Formula	Space group	System	experimental value	Theory	Remark	Result
cubic barium zirconate	#221	pressurized to 5 GPa	-	DFT (PBEsol)	-	lowest optical phonon at the zone centre (negative if imaginary) 112.2 cm⁻¹
Ga₈FeLu₂	#123	-	-	r2SCAN meta-GGA	-	volume 17.0 Å³/atom
beta-silicon carbide	-	(001) biaxial strain, ε = -0.5%	unstrained SiC (3C, F-43m): smallest direct gap 6.0 eV (298 K)	RPBE	-	computed smallest direct gap 4.775 eV
ScTaO₄ (scandium tantalate)	#14	-	-	r2SCAN+rVV10	doubtful: it includes the strain energy of another functional's geometry	energy of formation -3.54 eV/atom